DFT results

Q: What does GGA-PBEsol give for Pb₂Ru₂YLaSi₂ in P1̄?
A: The formation enthalpy is -0.66 eV/atom.

Q: What does GGA-PBEsol give for ordered YCu₂Al₁.₅Ga₀.₅ in Amm2?
A: The N(E) within ~0.4 eV of E_F is 0.467 states/eV per atom.

Task: estimate the LDA result for the neutral Ir_Co defect in CoIrScB₂ in I4̄m2 (25-atom simulation cell).
Answer: N(E) within ~0.4 eV of E_F 0.477 states/eV per atom

Task: estimate the HISS result for the Cl_N defect (next to 3 Mo and 3 Ru) in RuCrMo₂N₄ in P3̄m1 (1 in every 16 substituted).
Answer: N(E) within ~0.4 eV of E_F 0.208 states/eV per atom, electron spin polarization in an energy window around E_F -22.45 %, net μ_spin per cell 5.694 μ_B and largest local magnetic moment (spin contribution) 2.961 μ_B

Q: What does AM05 give for Ba3SrSe3Te in Pmmm (remark: doubtful: it includes the strain energy of another functional's geometry)?
A: The formation enthalpy is -1.92 eV/atom.

Task: estimate the PBEsol+DMFT result for WZrMn₂O₈ in Cmmm (remark: not the ground state).
Answer: largest local d moment surviving at long times in the paramagnet 3.897 μ_B and maximum equal-time d-shell moment 3.976 μ_B

Task: estimate the LDA result for the Co_Ru defect in ruthenium(III) iodide (RuI₃) in P6₃/mcm (1 in every 6 substituted).
Answer: N(E) within ~0.4 eV of E_F 0.875 states/eV per atom, net μ_spin per cell 0.029 μ_B and largest local magnetic moment (spin contribution) 0.014 μ_B

Q: What does MACE-MPA-0+D3(BJ) (machine-learned potential) give for M-yttrium tantalate?
A: The bulk modulus B_0 is 158 GPa.

Task: estimate the LDA+U result for the (10-10) surface of VMoF6 in R-3 (7.4 Å film).
Answer: electron affinity 5.77 eV

Task: estimate the GGA-PBEsol result for the neutral Zr_Hf defect in Zr₂HfSc in P4/mmm (32-atom simulation cell).
Answer: N(E) within ~0.4 eV of E_F 1.381 states/eV per atom

Task: estimate the PET-OMat-S (machine-learned potential) result for a neutral Pt vacancy (site 4 of 4) in Ta2Pt9Ni in P4/mmm (24-atom cell, from the pure elements).
Answer: E_form 1.81 eV

Q: What does LDA give for the Pb_Zr defect in zirconium monosulfide (ZrS) in P4/nmm (1 in every 16 substituted) (remark: doubtful: it includes the strain energy of another functional's geometry)?
A: The substitution energy E_sub is 3.62 eV.

Q: What does GGA-PBEsol give for the neutral Oᵢ defect in Ni₂GdO₄ in I4₁/a (28-atom simulation cell)?
A: The N(E) within ~0.4 eV of E_F is 0.612 states/eV per atom, the electron spin polarization in an energy window around E_F is -38.92 %, the net μ_spin per cell is 32 μ_B and the largest local magnetic moment (spin contribution) is 6.855 μ_B.

Task: estimate the SevenNet-l3i5 (machine-learned potential) result for ordered Sn₀.₂₅Ge₀.₇₅S₀.₂₅Te₀.₅Se₀.₂₅ in P1.
Answer: Debye temperature from elastic constants 167.9 K

Task: estimate the LAK result for a neutral In-on-As antisite (next to 4 Ga) in In4Ga2P3As3 in P-4m2 (24-atom cell) (remark: doubtful).
Answer: net μ_spin per cell 0.222 μ_B and largest local magnetic moment (spin contribution) 0.045 μ_B

Task: estimate the r²SCAN result for the neutral V_In defect in InCuPt₂ in I4/mmm (32-atom simulation cell).
Answer: mean outward relaxation of the nearest neighbours around the defect -0.084 Å and maximum host-atom displacement Δr_max 0.110 Å

Task: estimate the GGA-PBEsol result for Ge₄P₅N₃ in R3.
Answer: volume 13.9 Å³ per atom

Q: What does GGA-PBEsol give for Ru₆Nb₂TaTi₃ in P3̄m1?
A: The bulk modulus B_0 is 247 GPa.

Task: estimate the SOGGA result for KInCl3 in R-3.
Answer: formation enthalpy -1.40 eV/atom

Q: What does r²SCAN give for the neutral V_Ga defect (4-fold site) in ordered CaIr₂Ga₁.₅Al₀.₅ in P4̄m2 (30-atom simulation cell)?
A: The mean outward relaxation of the nearest neighbours around the defect is -0.668 Å and the maximum host-atom displacement Δr_max is 0.669 Å.

Task: estimate the GGA-PBEsol result for the Sb_V defect (12-fold site) in V₃B₂ in P4/mbm (1 in every 18 substituted).
Answer: N(E) within ~0.4 eV of E_F 0.393 states/eV per atom

Task: estimate the DD-RSH-CAM result for Al₂GaIn₃P₆ in Cm.
Answer: calculated largest eigenvalue gap in the neighborhood of the Fermi level 2.182 eV and calculated gap between the highest occupied and lowest unoccupied levels 2.182 eV

Q: What does HSE give for the (11-20) surface of La2Sc3 in R-3m (3.4 Å film)?
A: The N(E) within ~0.2 eV of E_F is 1.820 states/eV per atom.

Task: estimate the HSE12s result for InPd₃Nb₁₂ in Pmmm.
Answer: N(E) within ~0.4 eV of E_F 0.886 states/eV per atom